DFT results

BeZn2Rb2Se4 (Ibam), ion: Zn, by: vacancy, directions: 1 by HSE06 (on a learned potential's structures, which DFT didn't relax again where its forces were small, with any size correction from that potential's own relaxations, and in HSE06's lattice) => V_Zn hopping barrier E_mig for the easiest percolating pathway at the HSE06 level 0.43 eV
Zn2P2Se6 (R-3), ion: Zn, by: vacancy, directions: 1 by HSE06 (on a learned potential's structures, which DFT didn't relax again where its forces were small, with any size correction from that potential's own relaxations, and in HSE06's lattice) => V_Zn hopping barrier E_mig for the easiest percolating pathway at the HSE06 level 0.19 eV